Formula; Case; Method; Remark; net growth per cycle (GPC) of Ru at 300 °C [atoms/nm²]
AB-type Ru-on-Ru(10-11) thermal ALD (A = Ru(acac)3, B = N2H4); doses: 10 Pa for 2 s then 100 Pa for 10 s, with 5 s purges, acac: acetylacetonate; a mean-field microkinetic model on rev-vdW-DF2 (worse than guessing on published processes); "this model missed its lab check; the precursor already loosens a ligand as it lands; the model has no sink for the precursor's carbon, so any that stays limits growth; self-limited growth, with solid C favoured"; 1.5